First-principles data

When PbSr$_2$RhO$_5$ (Immm) is calculated with DFT-PBEsol, the E$_{form}$ is -1.81 eV/atom. We ran SCAN on Sc$_5$GaN$_6$ (C2/m) (ε$_{biax}$ = +3% in the (001) plane) and found that its harmonic mean of the directional hole effective masses is 0.415 m_0. When Mg$_2$PAs$_3$ (Cmc2$_1$) is calculated with DFT (r2SCAN), the harmonic mean of the directional hole effective masses is 0.245 m_0, the polycrystalline shear modulus in the Voigt-Reuss-Hill approximation is 22.69 GPa, the E$_{Hill}$ is 59.94 GPa, the Poisson's ratio (Voigt–Reuss–Hill average) is 0.321 and the aggregate compressional wave velocity V$_P$ is 4.981 km/s. We ran rVV10 on AgSnBi (I4mm) and found that its incompressibility is 50 GPa. We ran DFT-PBEsol on MoCrSb$_4$ (Cm) (ε$_{biax}$ = +2.4% in the (001) plane) and found that its D(E) averaged from about 0.4 eV below to about 0.4 eV above E$_F$ is 0.550 states/eV per atom, its highest spin moment of any atom is 2.124 μ_B, its energy relative to the unstrained structure is 11.94 meV atom⁻¹ and its average in-plane stress (σ$_{xx}$ + σ$_{yy}$)/2 (tensile > 0) is 3.696 GPa. When Sc$_2$CuAgO$_4$ (C2/m) (under 1.5 GPa pressure) is calculated with DFT (r2SCAN), the harmonic mean of the directional hole effective masses is 1.338 m_0. We ran EAM (force field) on WCo$_2$ (Fd$\bar{3}$m) and found that its incompressibility is 226 GPa. We ran DFT-PBEsol on PbSiSb2 (P3m1) and found that its D(E) averaged from about 0.2 eV below to about 0.2 eV above E$_F$ is 0.272 states/eV per atom and its avg. Fermi velocity v$_F$ is 6.943 10⁵ m/s.